{"formula": "the gas-phase oxidative addition Pt(CH3)2(CO)2 + CH3OH → PtH(CH3O)(CH3)2(CO)2", "xc": "ωB97M-V//ωB97X-D3(BJ)", "Eckart transmission coefficient for the highest-energy transition state at 100 °C": 3.6, "Eckart transmission coefficient for the highest-energy transition state at 200 °C": 2.1, "Eckart transmission coefficient for the highest-energy transition state at 300 °C": 1.6, "Eckart transmission coefficient for the highest-energy transition state at 400 °C": 1.4}
{"formula": "the gas-phase protolysis Ru(C2H5)Cp(CO)2 + CH3SH → Ru(C2H5)(CH3S)(CO)2 + CpH", "xc": "ωB97X-D3(BJ)", "ΔSr(T = 298 K, P = 1 bar) [J/(mol K)]": 15.3, "ΔZPE of reaction [kJ/mol]": 2.2}
{"formula": "vacuum-separated Hf0.5Zr0.5O2 (011) slab containing 8 cation planes and constructed from the nonpolar orthorhombic structure (space group Pbcn)", "case": "indices defined for lattice constants 4.9, 5.7, 5.2 Å, hafnium and zirconium occupying alternate planes, double-sided adsorption with 3 H2O per side in a 38 Å² cell", "xc": "r²SCAN+rVV10", "remark": "not checked against measurements; sensitive to the arrangement of H; the k-mesh can miss a band edge", "electron affinity Eea of the termination with the higher vacuum energy, using the bulk conduction band edge [eV]": 1.55, "bulk-referenced electron affinity (lower-vacuum-level side) [eV]": 1.30}
{"formula": "β-Ga2O3 (C2/m) containing Ti_Ga defects at 6.3×10²⁰ cm⁻³ (1.67% of all Ga sites)", "case": "ordered neutral dopants, site CN = 6 (O neighbors), undoped-host lattice (r2SCAN), w/o SOC", "xc": "r2SCAN", "remark": "the same calculation in HSE06 missed its lab check; dopant states pin the Fermi level, so the carrier count is an estimate", "conductivity effective mass along a for the undoped host with rigid bands filled to the same electron concentration [m_e]": 0.309, "m_opt,b of the pristine host under rigid-band electron doping to the same carrier concentration [m_e]": 0.309, "conductivity effective mass normal to a and b for the undoped host with rigid bands filled to the same electron concentration [m_e]": 0.297}
{"formula": "dissociation of adsorbed cyclo[C(CH2O)CHCHCHCH] into cyclo[C(CH2)CHCHCHCH]* and O* on Pt(111)", "xc": "r²SCAN+rVV10//rev-vdW-DF2", "remark": "not checked against measurements", "reaction energy with each species adsorbed separately [eV]": -0.59}
{"formula": "H elimination from adsorbed Si2H6 to adsorbed SiH3SiH2 on Si-terminated CoSi2(111) carrying 2.7 Cp/nm²", "case": "slab cell with a surface area of 1.49 nm²", "xc": "rev-vdW-DF2", "remark": "this method missed its lab check on clean surfaces' barriers; the layer rearranges into a higher form than its reference, and a lower one may exist; the barrier may be far too high, as the path may not begin at the reactant's lowest pose; the search may have missed a lower arrangement of the layer; DFT didn't follow the whole path", "reverse activation barrier from the separately adsorbed products [eV]": 1.33}
{"formula": "wurtzite GaN with Mg on 16.7% of the cation sites and Hf on 16.7% of the cation sites", "case": "(0001) film at 0% biaxial strain, one quasi-random Ga32Mg8Hf8N48 cell", "xc": "LDA", "remark": "not checked against measurements", "clamped static relative permittivity perpendicular to the c axis": 10.47, "c-axis static dielectric constant, strain-clamped": 12.75}
{"formula": "(111) BaTiO3/BaZrO3 perovskite SL", "case": "alternating 3 and 1 cation planes, zero stress", "xc": "PBEsol", "remark": "not checked against measurements", "relative energy ΔE referenced to 0.75 perovskite BaTiO3 and 0.25 perovskite BaZrO3 [meV per formula unit]": 17.5}
{"formula": "regular Si atom (as a self-trapping site) near the interface of HfO2/SiO2 on Si0.75Ge0.25(001) strained to Si", "case": "2.4 Å into the amorphous SiO2 from interface 4, the lower (001) face of Si0.75Ge0.25 against SiO2, at a site bonded to 4 O", "xc": "HISS", "remark": "one site in one model; shallow levels aren't counted", "thermodynamically stable charge state for all Fermi levels in the Si0.75Ge0.25 gap [e]": 0.00}
{"formula": "vapor-phase conversion of NbBr5 to Nb((CH3)3CNH)Br4 by protonolysis with (CH3)3CNH2 (byproduct HBr)", "xc": "PW6B95-D3(BJ)//ωB97X-D3(BJ)", "remark": "the same calculation in ωB97M-V missed its lab check on activation energies", "298 K activation enthalpy for the singlet channel measured from the separated-reactant asymptote [kJ/mol]": 33.8}
{"formula": "ZrSi2", "sg": "Cmcm", "case": "Mo migration by the vacancy mechanism, on Zr's site, paired with a vacancy of Zr, axes c < a < b", "xc": "PBEsol on r²SCAN geometries", "remark": "not checked against measurements", "solute–vacancy binding energy (positive = attractive) [eV]": 0.37}
{"formula": "ZrO2(-111) (monoclinic, hydroxylated, 2.3 terminal OH + 2.3 bridging OH + 2.3 H2O per nm²)", "case": "C atom (in C9H24HfN3; bonded to 3 H and C; one of 3 alike) of the adsorbed product of the step O-H* + Hf(NEtMe)4 → O-Hf(NEtMe)3* + HNEtMe, 0.75 nm⁻² coverage", "xc": "PBEsol ΔSCF on r²SCAN+rVV10 geometries", "remark": "not checked against measurements; the product may have lower forms", "ΔBE(C 1s) vs. C bonded to 3 H and 1 C in Hf(NEtMe)4(g) [eV]": -0.59}